Computed values

zincblende magnesium telluride(110) surface, 11.5 Å thick layer by DFT-HSE06 → electron affinity 3.1 eV
V2HfTa2C5 (space group Imm2, no. 44) by MACE-MPA-0 (machine-learned potential) → bulk modulus 309 GPa